DFT results

Task: estimate the r2SCAN result for an In atom (with a share of the trapped electrons; neighbours O at 2.14, 2.20 and 2.22 Å; nearest metal Ga at 2.70 Å; 2.21 Å from the defect) at an O vacancy holding one H (charge -1; as H on metal; the missing O was bonded to 1 In and 2 Ga; nearest metals Ga at 1.6 Å, Ga at 2.0 Å, In at 2.2 Å, Ga at 3.3 Å and Ga at 3.3 Å) in amorphous In-Ga oxide (In:Ga = 1:5) (remark: a learned potential made the glass; metals trap two of the electrons, and in HSE06 such forms are almost never as stable as charge +1).
Answer: gain of s electrons in the atom's sphere (relative to the same atom without the defect) 0.21

Task: estimate the r2SCAN result for an In atom (with a share of the trapped electrons; neighbours O at 2.09, 2.14 and 2.22 Å; nearest metal In at 2.83 Å; 1.82 Å from the defect) at an O vacancy holding one H (charge -1; as H on metal; the missing O was bonded to 2 In and 2 Ga; nearest metals In at 1.8 Å, Ga at 2.0 Å, In at 2.1 Å, Ga at 2.5 Å and Ga at 3.7 Å) in amorphous ternary oxide containing indium and gallium in a mole ratio of 1 to 2 (remark: a learned potential made the glass; metals trap two of the electrons, and in HSE06 such forms are almost never as stable as charge +1).
Answer: gain of s electrons in the atom's sphere (relative to the same atom without the defect) 0.17